Co₅Fe₂Ge (No. 55); r²SCAN, with independent particles; film's extinction coefficient k at 248 nm 1.98; film's refractive index n at 248 nm 1.51
CoO₄Rh₂ (No. 227); r²SCAN with the gap of HSE06, with independent particles; film's extinction coefficient k at 248 nm 1.37; film's refractive index n at 248 nm 2.39
half-Heusler CoNbSn; r²SCAN with the gap of HSE06, with independent particles; film's extinction coefficient k at 248 nm 2.58; film's refractive index n at 248 nm 2.10